1. C₅H₄N₂O₂ (P2₁/m), at 1 GPa: r2SCAN+D3(BJ) (remark: without LO-TO splitting) highest optical phonon frequency at Γ 3272 cm-1
2. CaScAl4 (Pmma): SevenNet-l3i5 (machine-learned potential) (remark: without LO-TO splitting) highest optical phonon frequency at Γ 359 cm-1
3. Al5AsSb4 (I-4): GGA-PBEsol (remark: without LO-TO splitting) highest optical phonon frequency at Γ 327 cm-1
4. CsI₅NiRb (Imm2): PET-OMat-S (machine-learned potential) (remark: without LO-TO splitting) highest optical phonon frequency at Γ 213 cm-1
5. ordered In₀.₆Ga₀.₄As₀.₂Sb₀.₈ (Imm2): PET-MAD-S 1.6 (machine-learned potential) (remark: without LO-TO splitting) highest optical phonon frequency at Γ 224 cm-1
6. Mn₂PtSc₃ (P4/mmm): HSE (remark: without LO-TO splitting) highest optical phonon frequency at Γ 269 cm-1
7. Al₂IrSr₂ (C2/m): MACE-MPA-0 (machine-learned potential) (remark: without LO-TO splitting) highest optical phonon frequency at Γ 307 cm-1
8. BeHg₆Te₇ (R3): GGA-PBEsol (remark: without LO-TO splitting) highest optical phonon frequency at Γ 411 cm-1
9. Al₃Nb₂Pt (P6₃/mmc): SevenNet-l3i5 (machine-learned potential) (remark: without LO-TO splitting) highest optical phonon frequency at Γ 548 cm-1
10. ordered Cs₀.₅Rb₀.₅MgSb₀.₇₅As₀.₂₅ (I4mm): PET-OMAD-S (machine-learned potential) (remark: without LO-TO splitting) highest optical phonon frequency at Γ 268 cm-1
11. Au₃Co₂Ti₃ (P6̄2m): MACE-MPA-0 (machine-learned potential) (remark: without LO-TO splitting) highest optical phonon frequency at Γ 216 cm-1
12. C₁₂H₁₂Cl₄N₂Ni (P1̄): PET-OMat-S+D3(BJ) (machine-learned potential) (remark: without LO-TO splitting) highest optical phonon frequency at Γ 3177 cm-1
13. Ag₂Cu₃Pt₄ (Imm2): PET-OMat-S (machine-learned potential) (remark: without LO-TO splitting) highest optical phonon frequency at Γ 193 cm-1
14. AsB₈P₃Sb₄ (C2): PET-OMAD-S (machine-learned potential) (remark: without LO-TO splitting) highest optical phonon frequency at Γ 731 cm-1
15. Al₃Ni₂Rh (P3m1): MACE-MPA-0 (machine-learned potential) (remark: without LO-TO splitting) highest optical phonon frequency at Γ 347 cm-1
16. CH₆F₆N₃As (R3̄m): rVV10 (remark: without LO-TO splitting) highest optical phonon frequency at Γ 3568 cm-1